Computed values

compound  case  theory  remark  net Bader charge of the germanium atom under attack [e]  q_Bader(leaving Ge) [e]  Bader charge of the sulfur from the molecule [e]  partial charge (Bader) on the transferred H [e]
GeSe (amorphous)  reaction Ge-Ge + H2S → Ge-SH + H-Ge of one molecule with one Ge-Ge bond, at one 2.5 Å bond picked for a low product and as typical, with the attacked Ge bonded to 3 Se and 1 Ge, and the leaving Ge to 4 Ge at angles of 82°, 107° and 112° to the bond, at the transition state  r²SCAN+rVV10  a learned potential made the glass  1.00  0.00  -0.15  0.08